Simulation summary

compound	space group	theory	result
Ba2Lu3F13	Cm	PBE	mass per unit volume 5.76 g/cm³; decomposition energy ΔE$_d$ (compound minus competing phases) 52 meV/atom; cohesive energy E$_c$ 5.69 eV/atom
CsB$_6$S$_3$	R$\bar{3}$, #148	PBE	ΔE$_f$ -0.22 eV/atom